Simulation summary

According to GGA-PBEsol, Pd2Pt2Si (space group Cmmm) has a near-Fermi-level density of states (DOS, window half-width ≈ 0.2 eV) of 0.508 states/eV per atom.